Simulation summary

Formula  Space group  Theory  Remark  Bulk elastic modulus [GPa]
Zr8SiGe3  P422  PBEsol  -  130
orthorhombic ZrTaSi  No. 74  PBEsol  -  167
monoclinic SrS4  No. 15  PBEsol  -  32
orthorhombic Ti3Ir2NiInAl2  No. 38  PBEsol  -  176
Ni5Ge  Cmmm  MACE-MPA-0 (machine-learned potential)  -  191
cubic ZnCd2  No. 225  optB88-vdW  -  43
orthorhombic Ir6Zn3Zr2Al  No. 71  PET-OMat-S (machine-learned potential)  -  201
rhombohedral BaZrN2  No. 166  PBEsol  -  150
BaAsBS4  C2/m  PBEsol  -  25
PdSi2P3  Imm2  MACE-MPA-0 (machine-learned potential)  -  111
rhombohedral Pb3SnO6  No. 148  PBEsol  -  105
tetragonal SnSi3O8  No. 81  SevenNet-l3i5+D3(BJ) (machine-learned potential)  doubtful: the cell is unstable against strain in DFT  23